Simulation summary

crystal, space group, case, method, remark, ΔE relative to the R3 ordered structure (46% unlike pairs) [meV per atom]
rhombohedral SnSi₃O₆, "R3, No. 146", "R3-ordered, unlike-pair fraction 54%", MACE-MPA-0 (machine-learned potential), doubtful: it includes the strain energy of another functional's geometry, -493.0